DFT results

Au adatom on Al-terminated fluorite AuAl2(111), unreconstructed, termination with the lowest surface energy / PBEsol (remark: not checked against measurements; this ideal face wouldn't be stable in equilibrium) / effective formation energy (against the bulk, stoichiometric crystal at 300 °C) 0.30 eV
ScAl3 (space group Pm-3m, #221), Al-Sc divacancy / PBEsol (remark: the same calculation in r2SCAN missed its lab check on diffusion in compounds) / effective formation energy (stoichiometric crystal at 300 °C) 2.57 eV
Al surface vacancy on C15 Al2Lu(111) (Al-terminated), unreconstructed, termination with the lowest surface energy / RPBE (remark: not checked against measurements) / effective formation energy (against the bulk, stoichiometric crystal at 300 °C) 0.91 eV
Al vacancy defect on the CsCl-type RhAl(211) surface terminated by both Al and Rh atoms, without surface reconstruction / RPBE (remark: not checked against measurements; this ideal face wouldn't be stable in equilibrium) / effective formation energy (against the bulk, stoichiometric crystal at 300 °C) 1.03 eV
Al3Cu2 (space group P-3m1, #164), vacancy on the Al sublattice (VAl) / RPBE (remark: the same calculation in r2SCAN missed its lab check on diffusion in compounds; its lowest form is Cu vacancy plus Cu on Al's site) / effective formation energy (stoichiometric crystal at 300 °C) 0.18 eV
ScAl2 (space group Fd-3m, #227), interstitial Sc (Sc_i) / r2SCAN (remark: not checked against measurements; its lowest form is Sc on Al's site plus Al interstitial) / effective formation energy (stoichiometric crystal at 300 °C) 4.73 eV / binding energy (positive if they attract) (Sc on Al's site and Al interstitial) 0.81 eV
OsAl (space group Pm-3m), Al vacancy / RPBE (remark: the same calculation in r2SCAN missed its lab check on diffusion in compounds; its lowest form is Os vacancy plus Os on Al's site; uses lower magnetic states in which it wasn't relaxed) / effective formation energy (stoichiometric crystal at 300 °C) 1.94 eV
LuSi (space group Cmcm, #63), vacancy on the Si sublattice (VSi) / PBEsol (remark: the same calculation in r2SCAN missed its lab check on diffusion in compounds) / effective formation energy (stoichiometric crystal at 300 °C) 2.27 eV
extra Al atom adsorbed on the terminating Al/Ru layer of Os2Al3-type Ru2Al3(112), unreconstructed, termination with the lowest surface energy / RPBE (remark: not checked against measurements; this ideal face wouldn't be stable in equilibrium; uses lower magnetic states in which it wasn't relaxed) / effective formation energy (against the bulk, stoichiometric crystal at 300 °C) 0.03 eV
the Si adatom on Si/Ti-terminated C49 TiSi2(130), ideal cut, lowest-energy termination / RPBE (remark: not checked against measurements; uses lower magnetic states in which it wasn't relaxed; this ideal face wouldn't be stable in equilibrium) / effective formation energy (against the bulk, stoichiometric crystal at 300 °C) -0.25 eV
Al adatom on Al-terminated θ-CuAl2(001), unreconstructed, termination with the lowest surface energy / RPBE (remark: not checked against measurements) / effective formation energy (against the bulk, stoichiometric crystal at 300 °C) 0.42 eV
the Si adatom on Si/Ta-terminated CuAl2-type Ta2Si(110), ideal cut, lowest-energy termination / RPBE (remark: not checked against measurements; this ideal face wouldn't be stable in equilibrium) / effective formation energy (against the bulk, stoichiometric crystal at 300 °C) 0.11 eV
the Ru adatom on Si-terminated CsCl-type RuSi(111), ideal cut, lowest-energy termination / r2SCAN (remark: not checked against measurements; this ideal face wouldn't be stable in equilibrium) / effective formation energy (against the bulk, stoichiometric crystal at 300 °C) 1.30 eV
CoSi2 (space group Fm-3m, #225), interstitial Si (Si_i) / r2SCAN (remark: not checked against measurements; its lowest form is Si on Co's site plus Co interstitial) / effective formation energy (stoichiometric crystal at 300 °C) 1.45 eV / binding energy (positive if they attract) (Si on Co's site and Co interstitial) -0.26 eV
single Si adatom on the Pd/Si-terminated surface of the Fe2P-type Pd2Si(10-10) slab, unreconstructed, termination with the lowest surface energy / r2SCAN (remark: not checked against measurements; the crystal distorts easily, so it may depend on the cell) / effective formation energy (against the bulk, stoichiometric crystal at 300 °C) 0.65 eV
Mo vacancy on Mo/Si-terminated A15 Mo3Si(211), unreconstructed, termination with the lowest surface energy / PBEsol (remark: not checked against measurements; this ideal face wouldn't be stable in equilibrium) / effective formation energy (against the bulk, stoichiometric crystal at 300 °C) 0.56 eV